Formula	Space group	Case	Functional	Remark	Result
Mg2GaSbN4	Pmc21	-	PET-OMAD-S+D3(BJ) (machine-learned potential)	-	Voigt–Reuss–Hill shear modulus 63.18 GPa; Young's modulus (Voigt–Reuss–Hill average) 164.2 GPa; Poisson's ratio νH in the Hill approximation 0.299; polycrystalline P-wave velocity 6.746 km/s; S-wave velocity of the polycrystalline material 3.611 km/s; elastic Debye temperature θD 514.9 K
triclinic Cu₆Pt₅Ni₃Co₂	P1, no. 1	-	r2SCAN	-	density of states N(E) averaged over approximately EF ± 0.4 eV 0.750 states/eV per atom; DOS spin polarization near EF -44.08 %; maximum local spin moment 2.101 Bohr magnetons
trigonal PtSnNbS₆	P3m1, no. 156	tantalum on the platinum site (Ta_Pt), substituted fraction x = 1/4	rVV10	-	substitution energy E_sub -1.19 eV
trigonal Ti₂S₃	P3̄1c, no. 163	neutral vacancy on the titanium sublattice (V_Ti) (site 3 of 3), 40-atom simulation cell, Ti-rich chemical potentials	HSE06	doubtful: it includes the strain energy of another functional's geometry	formation energy E_f 3.62 eV
cubic PdRuV₆	Pm3̄, no. 200	neutral palladium-on-ruthenium antisite (Pd_Ru), calculated in a cell of 32 atoms	r²SCAN+SOC	-	density of states N(E) averaged over approximately EF ± 0.4 eV 0.970 states/eV per atom
Mg4CdTe5	R3m	-	r2SCAN	-	computed max. energy gap near EF 2.228 eV; computed highest occupied to lowest unoccupied eigenvalue gap 2.228 eV
tetragonal TaTiMg	P4/nmm, no. 129	molybdenum on the tantalum site (Mo_Ta), substituted fraction x = 1/8	MACE-MPA-0 (machine-learned potential)	-	substitution energy E_sub -0.45 eV
tetragonal WCuBa₂O₆	I4/mmm, no. 139	neutral vacancy on the oxygen sublattice (V_O) (6-fold site), calculated in a cell of 30 atoms	HISS	doubtful	computed max. energy gap near EF 1.931 eV
tetragonal Zn₂RhTi₃(110)	P4mm, no. 99	6.6 Å thick	r2SCAN	-	WF 4.57 eV
orthorhombic MoNbSiGe₃	Amm2, no. 38	-	PBEsol	-	spectral reflectance at 589 nm 56.55 %; real part of the complex refractive index at 589 nm 4.820; k (589 nm) 3.241; real part of the complex refractive index at 193 nm 1.860; k (193 nm) 3.837
rhombohedral Ni₃Mg₅O₈	R3̄m, no. 166	-	PBEsol+DMFT	-	largest paramagnetic-state d-shell local moment at long times 1.887 Bohr magnetons; maximum short-time (τ = 0) d-shell moment 1.914 Bohr magnetons
orthorhombic AlGaInP₃(110)	Cmc2₁, no. 36	3.9 Å thick	HSE06	-	average nearest-neighbour interatomic distance 2.325 Å; slab thickness between the outermost nuclei 3.215 Å; minimum atomic pair distance r_min 2.294 Å